Computed values

Compound	Symmetry	Case	Functional	Remark	Highest phonon wavenumber at q = 0 (without LO–TO splitting) [cm^-1]	lab value
CH₂N₄	P1, No. 1	at 6 GPa	HSE06+D3(BJ)	without LO-TO splitting	3393	-
Ag₅Hf	P4/mmm, No. 123	-1% biaxial strain in the (001) plane	MACE-MPA-0 (machine-learned potential)	without LO-TO splitting	146	-
KTaO3	R-3	-	r2SCAN meta-GGA	without LO-TO splitting	791	KTaO3 (cubic perovskite, Pm-3m): highest zone-centre phonon = 838 cm⁻¹ (295 K, infrared reflectance)
MgRuY₂	P4/mmm, No. 123	-	MACE-MPA-0 (machine-learned potential)	without LO-TO splitting	189	-